Calculated properties

formula	space group	system	functional	remark	surface formation energy [J m-2]	measured
rutile VO2	P42/mnm	(100) surface, 11.3 Å film	LDA	-	0.99	-
fcc copper	-	(111) surface plane, slab thickness = 12.3 Å	PBEsol	-	1.62	Cu (Fm-3m): mean surface energy = 1.65 J/m² (solid-vapour)
CrMo3C2N2	P-6m2	(11-20) surface plane, slab thickness = 7.1 Å	r2SCAN	doubtful: it includes the strain energy of another functional's geometry	2.92	-
half-Heusler ScAuSn	-	(110) surface plane, slab thickness = 4.5 Å	PET-OMAD-S (machine-learned potential)	-	1.31	-
HfSi4C5	I-4	(100) surface plane, slab thickness = 3.5 Å	PBEsol	-	2.67	-
AgSn2	Fm-3m	(111) surface plane, slab thickness = 3.9 Å	PBE	-	0.35	-
Au3CuSn4	C2/m	(100) surface plane, slab thickness = 16.5 Å	MACE-MPA-0 (machine-learned potential)	-	0.69	-
AuCuSn2	P-3m1	(10-10) surface, 11.0 Å film	PET-OMAD-S (machine-learned potential)	-	0.76	-
FeNi	P-6m2	(11-20) surface plane, slab thickness = 5.0 Å	EAM (force field)	-	1.87	-
Ti2SiGe	P-6m2	(11-20) surface, 7.0 Å film	PBEsol	-	1.71	-
HfPdSi	Pnma	(001) surface plane, slab thickness = 11.3 Å	PET-MAD-S 1.6 (machine-learned potential)	-	2.54	-
γ-lithium iron(III) oxide	I41/amd	(001) surface plane, slab thickness = 4.2 Å	rigid-ion Morse (force field)	not the ground state	2.18	-
tetragonal lanthanum niobate	-	(001) surface plane, slab thickness = 8.8 Å	PBE	-	0.63	-
L12 NbRu3	Pm-3m	(111) surface, 6.7 Å film	MACE-MPA-0 (machine-learned potential)	-	2.29	-
FeB-type HfSi	Pnma	(100) surface, 13.7 Å film	PBE	doubtful: it includes the strain energy of another functional's geometry	2.49	-
ordered Ga0.5Al0.5As0.5Sb0.5	R3m	(11-20) surface plane, slab thickness = 8.3 Å	r2SCAN	doubtful: it includes the strain energy of another functional's geometry	0.63	-
PdNiGe	P4/nmm	(001) surface plane, slab thickness = 12.4 Å	PET-MAD-S 1.6 (machine-learned potential)	-	1.17	-
CdZn2Se3	P3m1	(11-20) surface, 8.3 Å film	PBE+D3(BJ)	doubtful: it includes the strain energy of another functional's geometry	0.46	-
chalcopyrite AIS	-	(110) surface plane, slab thickness = 6.2 Å	PET-OMat-S+D3(BJ) (machine-learned potential)	-	0.56	-
GaAlNP	R3m	(11-20) surface, 7.1 Å film	PBEsol	doubtful: it includes the strain energy of another functional's geometry	0.67	-
AlBN2	P3m1	(11-20) surface, 7.1 Å film	PW91	doubtful: it includes the strain energy of another functional's geometry	1.05	-
W2C	Pbcn	(001) surface, 7.8 Å film	r²SCAN+SOC	doubtful: it includes the strain energy of another functional's geometry	3.48	-
ordered In0.75Al0.25P	P3m1	(11-20) surface plane, slab thickness = 10.2 Å	PBEsol	-	0.63	-
BaCu2Ga	R-3m	(11-20) surface plane, slab thickness = 8.7 Å	PBE	-	0.74	-